alpha-Al2O3, Cu–Ca complex (Cu_i–Ca_Al), charge -1, spin 1/2, about C3 symmetry, nucleus: Cu with 6 O at 2.10 to 2.24 Å and 1 Al at 2.14 Å, part of the defect, 2.14 Å from the atom with the most spin by PBEsol on HSE06 geometries (remark: transition-metal guests' couplings missed their lab check; this charge is never the stable one; the orbital term is left out, and may be large) => dipolar ⁶³Cu hyperfine coupling A_dip (A∥ = A_iso + 2A_dip) 55.7 MHz